Calculated properties

Crystal, Symmetry, Theory, Remark, Result
ILaO4Y2, #123, MACE-MPA-0 (machine-learned potential), -, elastic constant C11 165.9 GPa; elastic constant C12 51.42 GPa; elastic constant C13 19.43 GPa; elastic constant C33 73.19 GPa; elastic constant C44 -10.84 GPa
BeMg3S4, #166, PET-MAD-S 1.6 (machine-learned potential), -, elastic constant C11 104.8 GPa; elastic constant C12 112.4 GPa; elastic constant C13 45.97 GPa; elastic constant C33 180.7 GPa; elastic constant C44 41.72 GPa
H6OsTh, #166, SevenNet-l3i5 (machine-learned potential), -, elastic constant C11 166.5 GPa; elastic constant C12 125.5 GPa; elastic constant C13 72.30 GPa; elastic constant C33 116.5 GPa; elastic constant C44 -0.12 GPa
GeP2Sr, #122, SevenNet-0 (machine-learned potential), -, elastic constant C11 95.27 GPa; elastic constant C12 60.75 GPa; elastic constant C13 33.90 GPa; elastic constant C33 32.91 GPa; elastic constant C44 3.94 GPa
GaLa4Zn3, #166, PET-OMAD-S (machine-learned potential), -, elastic constant C11 81.13 GPa; elastic constant C12 43.09 GPa; elastic constant C13 31.98 GPa; elastic constant C33 92.60 GPa; elastic constant C44 8.65 GPa
AsGa3N4, #160, PET-OMat-S (machine-learned potential), -, elastic constant C11 193.3 GPa; elastic constant C12 144.1 GPa; elastic constant C13 63.72 GPa; elastic constant C33 155.3 GPa; elastic constant C44 -105.5 GPa
In2La3, #139, GGA-PBEsol, doubtful: the cell is unstable against strain in DFT, elastic constant C11 16.68 GPa; elastic constant C12 73.48 GPa; elastic constant C13 33.84 GPa; elastic constant C33 33.35 GPa; elastic constant C44 7.53 GPa
Co3Ga2Sr, #191, r²SCAN, doubtful, elastic constant C11 103.7 GPa; elastic constant C12 36.44 GPa; elastic constant C13 106.7 GPa; elastic constant C33 1.34 GPa; elastic constant C44 71.80 GPa
Cl2INa, #166, GGA-PBEsol, doubtful: the cell is unstable against strain in DFT, elastic constant C11 11.39 GPa; elastic constant C12 24.76 GPa; elastic constant C13 4.77 GPa; elastic constant C33 19.07 GPa; elastic constant C44 7.40 GPa
Cs2LiSb, #216, HSE, doubtful: the cell is unstable against strain in DFT, elastic constant C11 25.54 GPa; elastic constant C12 10.32 GPa; elastic constant C44 -34.65 GPa
CuO3Y, #167, GGA-PBEsol, doubtful: the cell is unstable against strain in DFT, elastic constant C11 67.00 GPa; elastic constant C12 404.7 GPa; elastic constant C13 130.0 GPa; elastic constant C33 254.8 GPa; elastic constant C44 62.35 GPa
AuLa2LiO2Te2, #115, SevenNet-0 (machine-learned potential), -, elastic constant C11 98.57 GPa; elastic constant C12 48.52 GPa; elastic constant C13 42.24 GPa; elastic constant C33 69.77 GPa; elastic constant C44 -0.90 GPa